| crystal | case | method | remark | result |
|---|---|---|---|---|
| amorphous Si3N4 with 4.3 NH2 and 4.3 NH per nm² | reaction NH2* + BuNH2 → C4H10N* + NH3 (BuNH2 = butylamine), 1.16 nm² cell | optB88-vdW//r²SCAN+rVV10 | r2SCAN+rVV10 missed its lab check on barriers; a higher saddle may lie on the way; its edge-sharing tetrahedra may be unusually reactive; one patch of a glass that a learned potential made; the slab has a lower form | activation barrier (from the adsorbed state) 1.75 eV; transition-state energy (relative to the separated reactants) 0.80 eV |
| one O-for-Si substitution 4.2 Å deep in TaSi2(10-12) with Si termination | O relaxes off the site | r²SCAN+rVV10 on rescaled rev-vdW-DF2 geometries | the same calculation in rev-vdW-DF2 missed its lab check on pure metals | substitution energy (O taken from gaseous H2O minus H2, Si returned to solid Si) 2.70 eV |